DFT results

Crystal	Space group	Case	Theory	Remark	Isotropic ¹⁷⁷Hf hyperfine coupling a [MHz]	Axial ¹⁷⁷Hf hyperfine coupling b (A∥ = a + 2b) [MHz]
monoclinic hafnia	P2_1/c	La_Hf, charge +2, spin 3/2, about C1 symmetry, nucleus: Hf with 7 O at 2.05 to 2.18 Å, 7.86 Å from the atom with the most spin	HSE	a lower, rearranged state exists; the isotropic part lacks core polarization	-8.54	0.25